Computed values

compound & case & functional & remark & result \\
\hline
gaseous Cu(iPr-amd) & 10 Pa in 100 Pa of N2, iPr-amd: N,N'-diisopropylacetamidinate & unimolecular rate theory on PBE0-D3(BJ) & the same calculation in ωB97M-V missed its lab check on main-group rates; the vapour is mostly oligomers, which may decompose faster; faster routes may be missing & log10 of the total one-step unimolecular decomposition rate by way of monomers in s⁻¹ (100 °C) -20.9; log10 of the total one-step unimolecular decomposition rate by way of monomers in s⁻¹ (200 °C) -11.1; log10 of the total one-step unimolecular decomposition rate by way of monomers in s⁻¹ (300 °C) -4.8; log10 of the total one-step unimolecular decomposition rate by way of monomers in s⁻¹ (400 °C) -1.2; temperature at which the total one-step unimolecular decomposition rate by way of monomers reaches 0.01 s⁻¹ 375 °C \\
gaseous BH3 & p = 10 Pa, p(N2) = 100 Pa & unimolecular rate theory on r²SCAN-D4//PBE0-D3(BJ) & the same calculation in ωB97M-V missed its lab check on main-group rates; the vapour is mostly oligomers, which may decompose faster; faster routes may be missing & log10 of the total one-step unimolecular decomposition rate by way of monomers in s⁻¹ (100 °C) -47.4; log10 of the total one-step unimolecular decomposition rate by way of monomers in s⁻¹ (200 °C) -33.9; log10 of the total one-step unimolecular decomposition rate by way of monomers in s⁻¹ (300 °C) -25.1; log10 of the total one-step unimolecular decomposition rate by way of monomers in s⁻¹ (400 °C) -19.0 \\